First-principles data

ωB97M-V//ωB97X-D3(BJ) run on reaction of RhCl(CO)2 with H2O2 to form Rh(OOH)(CO)2 and HCl in the gas phase (remark: this method missed its lab check on activation energies; the saddle lies below the separated products) finished: activation enthalpy at 298 K (from separated reactants, singlet path) = 10.9 kJ/mol